## amorphous InGaZnO4 of low density (5.53 g/cm³), Zn atom (bonded to 4 O; 3.25 Å from the defect) at an O vacancy holding two H (charge 0; as two H on metals; the missing O was bonded to 3 In and 1 Ga; nearest metals Ga at 1.9 Å, In at 2.3 Å, In at 2.4 Å, In at 2.8 Å and Zn at 3.3 Å)
DFT-r2SCAN results
remark: such values missed their lab check; a learned potential made the glass; includes a lasting rearrangement of the glass
⁶⁷Zn quadrupole coupling C_Q (eQV_zz/h): 23.1 MHz
electric field gradient asymmetry parameter: 0.83

## HCl-adsorbed anatase TiO2(001) (10.9 HCl/nm², initially bare), cell area 1.28 nm²
HSE06//r2SCAN+rVV10 results
remark: a rebuilt layer, which a real surface needn't reach; the starting surface has a lower form
valence-band maximum (VBM) of the upper half-slab on the absolute vacuum scale: -8.74 eV
LUMO level of the upper half of the slab relative to vacuum: -5.33 eV

## decomposition of chemisorbed or physisorbed CH3O to surface-bound CH3 and O on Al/Ru-terminated RuAl(110)
r2SCAN+rVV10//rev-vdW-DF2 results
remark: not checked against measurements; the slab's lower magnetic state isn't used
reaction energy E_rxn, non-interacting separate adsorbates: -0.89 eV

## zirconia [P42/nmc, tetragonal], Be substituting for Zr (Be_{Zr})
DFT-r2SCAN results
net atomic charge of Be from Bader analysis, defect charge state +2: 1.77 e

## corundum (alumina), Nb substituting for Al (Nb_{Al}), charge +1, spin 1/2, about C1 symmetry, nucleus: Al with 6 O at 1.84 to 1.99 Å, 3.54 Å from the atom with the most spin
r2SCAN on HSE06 geometries results
²⁷Al nuclear quadrupole coupling constant (NQCC): -3.24 MHz
Voronoi spin population of the atom: 0.006 electrons

## the reaction Rh(C2H4)2(Cp)* → Rh(cyclo[CCHCHCHCH])(C2H4)2* + H* on Rh(111) precovered with 7.6 CO per nm², 1.57 nm² cell
harmonic transition-state theory on RPBE//rev-vdW-DF2 results
remark: may be too fast, as any rise to the separated fragments isn't counted; the reactant is unbound in this method, so this means little
log10(k_1/s⁻¹), forward step, T = 200 °C: 5.7
log10(k_1/s⁻¹), forward step, T = 300 °C: 7.0
log10(k_1/s⁻¹), forward step, T = 400 °C: 8.0

## gallium nitride, complex of In substituting for Ga and Li substituting for Ga (In_{Ga}–Li_{Ga}), charge 0, spin 1, about C1 symmetry, nucleus: N with 3 Ga at 1.94 to 1.95 Å and 1 Li at 2.24 Å, 3.55 Å from the atom with the most spin
DFT-HSE06 results
site-projected net spin of p character (PAW sphere): 0.496 electrons

## the aqueous equilibrium [VO(H2O)5]²⁺ + C2H4O7P2⁴⁻ ⇌ [VO(C2H5O7P2)(OH)(H2O)2]²⁻ + 2 H2O, ligand, in any protonation state: 1-hydroxyethane-1,1-diphosphonate
LC-ωPBE-D3(BJ)/SMD//B3LYP-D4 with no outer waters results
remark: the same calculation in ωB97M-V/SMD missed its lab check; the method's mean absolute error on like measurements is 10.4 log units
log10 of the stability constant at 25 °C: 43.2

## HfZrO4 [Pc], C on O's site next to C on O's site, polar orthorhombic phase, Hf and Zr in alternate (001) planes, charge -1, spin 1/2, on the O site with 2 Hf and 2 Zr at a mean 2.19 Å and the O site with 2 Hf and 2 Zr at a mean 2.19 Å, about C1 symmetry, nucleus: Hf with 6 O at 2.05 to 2.26 Å and 1 C at 2.33 Å, 3.57 Å from the atom with the most spin
r2SCAN on HSE06 geometries results
remark: hardly checked against measurements for such a metal; this charge is never the stable one; the orbital term is left out, and may be large; the isotropic part lacks core polarization
isotropic hyperfine coupling constant of ¹⁷⁷Hf: 67.2 MHz
¹⁷⁷Hf dipolar HFC A_dip (A∥ = A_iso + 2A_dip): 3.61 MHz

## bare m-HfO2(-111) surface, Cl atom (in Cl3Ti; bonded to Ti, and to Hf of the surface) of the adsorbed product of the step TiCl3* → TiCl2* + Cl* (earlier: TiCl4 dissociates at its bond to Cl), adsorption density 0.76 nm⁻²
PBEsol ΔSCF on r2SCAN+rVV10 geometries results
remark: not checked against measurements; the product may have lower forms
Cl 2p3/2 binding energy minus that of Cl bonded to Ti in gaseous TiCl4: -1.46 eV

## silicon-doped cubic BN (space group F-43m), 1.56% N-site substitution, 1.3×10²¹ cm⁻³, neutral dopant in a 3m configuration, repeated periodically, cell clamped at the dopant-free r2SCAN lattice, SO coupling ignored
HSE06 on r2SCAN geometries results
remark: not checked against measurements; another form is close in energy, and other methods may prefer it
computed band-centre energy of the second-lowest minority-spin gap-state band, referenced to the VBM: 3.42 eV
computed lower edge of the second-lowest minority-spin impurity band in the band gap relative to the VBM: 3.15 eV
computed top of the second-lowest minority-spin impurity band in the band gap, measured from the valence-band maximum: 3.64 eV
filling of the second-lowest minority-spin dopant-induced band in the gap: 0.0 %
Si share of the second-lowest minority-spin impurity band in the gap: 28 %
projected weight on the silicon dopant's neighbours of the second-lowest minority-spin impurity band in the band gap: 34 %

## bare AlN(10-10), N atom (in H3N2; bonded to 2 H and N, and to Al of the surface; donating an H bond to N) of the adsorbed product of the step N2H4 → NHNH2* + H* (N2H4 dissociates at a bond to H), coverage 1.08 per nm²
r2SCAN on r2SCAN+rVV10 geometries results
remark: the product may have lower forms
ground-state partial charge on N from Bader analysis: -1.03 e
QTAIM charge of N in the presence of the core hole, including the hole's charge: -1.09 e
adsorbate Bader electron gain in the core-hole state (overstates charge transfer): 0.22

## the reaction Si2H6* + Cl* → SiH3SiH2* + HCl* on Si-terminated CoSi2(111) precovered with 9.0 Cl per nm², 1.12 nm² cell
r2SCAN+rVV10//rev-vdW-DF2 results
remark: the same calculation in rev-vdW-DF2 missed its lab check on clean surfaces' barriers; the surface itself rearranges; the layer rearranges into a higher form than its reference, and a lower one may exist; the barrier may be too high, as the path starts above the reactants' lowest state; may include a further rebuilding of the surface
activation energy relative to the separately adsorbed reactants: 2.22 eV

## a shorted capacitor of wurtzite Al0.67Sc0.33N (0001) between Ti-ended TiN(111) electrodes, 8 cation planes thick, ordered alloy with zigzag chains of the rarer cation, rock-salt TiN strained to fit the film, single domain, with Mg in place of all the outermost cations at its top interface, polarized away from the top interface, planes counted from the interface that the polarization points away from
r2SCAN+rVV10 results
remark: not checked against measurements; the electrode is strained by up to 5.6%
mean cation Bader charge q_Bader in cation plane 7: 2.24 e
mean cation Bader charge q_Bader in cation plane 8: 1.77 e

## Si [Fd-3m], interstitial Hf at the perfect screw dislocation, Burgers vector 1/2⟨110⟩, line along ⟨110⟩, core structure: glide set, reconstructed with a double period, one defect per 15.4 Å of line
HSE06 on r2SCAN geometries results
remark: not checked against measurements
(0/-1) transition level above the bulk valence band maximum for the defect in bulk material: 1.10 eV

## amorphous indium-gallium oxide (1:2 In:Ga), O atom (neighbours Ga at 1.87 Å (which has 4 O), In at 2.08 Å (5 O), In at 2.11 Å (5 O)), defect-free, melt-quenched sample 8
LAK ΔSCF on r2SCAN geometries results
remark: not checked against measurements; a learned potential made the glass
oxygen 1s core-level binding energy minus its mean value in the film without defects: -0.17 eV

## amorphous In-Ga-Zn oxide (In:Ga:Zn = 2:3:1), Ga atom (bonded to 4 O; 3.96 Å from the defect) at an O vacancy holding one H (charge +1; as H on metal; the missing O was bonded to 1 In, 2 Ga and 1 Zn; nearest metals Ga at 1.8 Å, Zn at 2.2 Å, In at 2.4 Å, Ga at 3.1 Å and Zn at 3.5 Å)
HSE06 on r2SCAN geometries results
remark: such values missed their lab check; a learned potential made the glass; includes a lasting rearrangement of the glass; the sign means little, as η is near 1
⁷¹Ga quadrupole coupling C_Q (eQV_zz/h): 20.7 MHz

## Sb at one Ti site 2.2 Å deep in the TiN(100) slab
rev-vdW-DF2 results
remark: run without spin, though it may be magnetic
z(Sb) − z(top atoms of clean surface): -2.11 angstrom
shift of Sb from its lattice site: 0.09 angstrom
r(Sb–nearest N): 2.16 angstrom
net charge on antimony (Bader partitioning): 1.82 e
maximum displacement of the host atoms: 0.13 angstrom

## bare Ir(111) substrate, ordered monolayer of the phosphonic acid C2H7O3P (R-PO(OH)2 → RPO3H* + ½ H2, R = ethyl)
optB88-vdW on rev-vdW-DF2 geometries results
remark: not checked against measurements; a thicker slab probably binds a little more strongly; a small difference, which magnifies errors
differential reaction energy per molecule from 3.93 to 4.49 molecules/nm² (negative = favorable): -1.1 eV
differential reaction energy per molecule from 4.49 to 5.24 molecules/nm² (negative = favorable): -1.3 eV

## tungsten disilicide [I4/mmm, tetragonal], vacant Si site (Va_{Si})
r2SCAN + dilute-defect thermodynamics with r2SCAN vibrations results
remark: this method missed its lab check on diffusion in compounds; may not be converged with the cell's size
lg c_d at thermal equilibrium, 400 °C, stoichiometric material, c_d per lattice site: -14.5
log10 c_eq (per lattice site) at 400 °C, Si-rich by 0.2 at.%: -20.6
log10 c_eq (per lattice site) at 400 °C, W-rich by 0.2 at.%: -3.8

## interstitial Si near the interface of SiO2 on Si(001) (model 3), 5.4 Å into the Si from interface 1, bonded to 4 Si at charge +2, bonded to 4 Si at charge -1
TASK results
remark: one site in one model; a metastable level in HSE06; the defect moves or rebonds away from this site; its depth differs with its charge; the same calculation in HSE06 missed its lab check
(+1/0) charge transition level above the Si VBM: 0.27 eV

## splitting of chemisorbed SiHF2 into adsorbed SiF2 and a hydrogen adatom on Si-terminated Mo5Si3(110)
r2SCAN+rVV10//rev-vdW-DF2 results
remark: not checked against measurements
reaction energy E_rxn, non-interacting separate adsorbates: -0.02 eV

## gas-phase dissociative ionization e⁻ + PdCl2(cod) → PdCl2⁺ + cod + 2 e⁻, cod: 1,5-cyclooctadiene
r2SCAN-D4//ωB97X-D3(BJ) results
remark: not checked against measurements
thermochemical threshold E_th(0 K): 12.94 eV

## Ti(N(CH3)2)4 on a clean Al(111) slab, intact molecule, surface coverage 0.91 nm^-2
r2SCAN+rVV10 results
remark: partly dissociated, with a bond stretched by over 18%
minimum Ti-Al distance between adsorbate Ti and surface Al: 3.12 angstrom
minimum N-Al distance between adsorbate N and surface Al: 1.97 angstrom
largest adsorption-induced change in Ti-N bond length: 0.377 angstrom
largest adsorption-induced change in C-N bond length: 0.033 angstrom
largest adsorption-induced change in C-H bond length: -0.011 angstrom